According to r²SCAN, the N recoil in Ga1 N1 (No. 186) (hexagonal wurtzite lattice, struck atom bound to 4 gallium atoms, cell of 192 atoms at 0 K, a single 15.7 eV recoil in the [0.45 -1 0.55 0.56] direction, 32° from heading straight for a bonded atom, initial line of flight missing the gallium atom 1.6 Å ahead by 1.0 Å) (remark: not checked against measurements) has a max. PE over trajectory frames (perfect lattice taken as zero) of 13.72 eV. According to r2SCAN molecular dynamics, the Al recoil in Al1 As1 (No. 216) (4-fold coordinated by As, 144 atoms in the cell, 0 K, knock-on direction ≈3° from [-1-1-1] and 68° from an outward bond vector, As atom 4.2 Å ahead and 2.1 Å off that line, one run with recoil energy 9.09 eV) has a ΔE_pot at 36.08 fs (relative to the pristine crystal) of 4.89 eV, a ΔE_pot at 54.34 fs (relative to the pristine crystal) of 6.39 eV, a ΔE_pot at 83.95 fs (relative to the pristine crystal) of 7.08 eV, a ΔE_pot at 122.91 fs (relative to the pristine crystal) of 7.48 eV, a ΔE_pot at 181.35 fs (relative to the pristine crystal) of 6.81 eV and a ΔE_pot at 273.87 fs (relative to the pristine crystal) of 7.15 eV.